First-principles data

Crystal & Symmetry & lab value & Theory & Shear modulus [GPa] & Young's modulus [GPa] \\
\hline
AcRu2Ge2 & Pnma & - & r2SCAN & 27 & 74 \\
Cs$_{10}$Si$_4$Te$_2$Se & Cm & - & r2SCAN+rVV10 & 6 & 15 \\
In$_3$GeO$_6$ & Cmc2$_1$ & - & r2SCAN & 46 & 125 \\
Ca$_2$PtGa$_3$ & Cm & - & r2SCAN & 36 & 92 \\
Ta$_6$In$_3$C$_4$ & P$\bar{6}$m2 & - & PBEsol & 114 & 286 \\
Zr$_4$Co$_7$Si$_6$ & Im$\bar{3}$m & - & r2SCAN & 125 & 308 \\
Tl$_2$HfO$_3$ & F$\bar{4}$3m & - & r2SCAN & 10 & 27 \\
FeAl & P4/mmm & FeAl (B2, Pm-3m): Young's modulus 259 GPa & r2SCAN & 58 & 148 \\
CsDyCdS3 & Cmcm & - & r2SCAN+rVV10 & 21 & 51 \\
K$_2$Cu$_2$PtS$_4$ & C2/m & - & r2SCAN & 27 & 70 \\
Ta$_5$GaSi$_3$ & Pnma & - & r2SCAN & 103 & 265 \\
Mg$_5$Sb$_4$O$_{15}$ & P1 & - & r2SCAN & 100 & 249 \\